First-principles data

Compound  System  Functional  Remark  Result
Cl-covered Si(001)-2×1  band of the rock of GeH3 bonded to Ge (2 modes per cell) at the reacting site after the step GeH4(g) + Cl* → GeH3* + HCl(g) (at a surface Ge atom next to Si), 2.4 nm² cell  r2SCAN+rVV10  the product may have lower forms  harmonic freq. (intensity-weighted avg.) 475 cm⁻¹; harmonic wavenumber after deuteration (H → D) 345 cm⁻¹
beryllium- and zirconium-codoped wurtzite AlN, with 8.33% and 8.33% of cation sites occupied, respectively  stress-free, Al₄₀Be₄Zr₄N₄₈ SQS supercell, one configuration, monodomain  HSE06  the same calculation in r2SCAN+rVV10 missed its lab check  piezoelectric charge constant d33 8.9 pm/V; piezoelectric charge constant d31 -3.4 pm/V; piezoelectric charge constant d15 -2.6 pm/V; effective thin-film piezoelectric constant d33,f, clamped in plane, along c 6.18 pm/V